DFT results

PBEsol run on CoFe (Pm-3m), in tension along [110], other stresses relaxed (remark: past the first instability in PBEsol) finished: separation of the cobalt–iron neighbours most extended by the load at 15% applied tensile strain = 2.630 Å, separation of the cobalt–iron neighbours most extended by the load at 17.5% applied tensile strain = 2.667 Å, separation of the cobalt–iron neighbours most extended by the load at 20% applied tensile strain = 2.703 Å, separation of the cobalt–iron neighbours most extended by the load at 22.5% applied tensile strain = 2.743 Å, separation of the cobalt–iron neighbours most extended by the load at 25% applied tensile strain = 2.782 Å, separation of the cobalt–iron neighbours most extended by the load at 27.5% applied tensile strain = 2.816 Å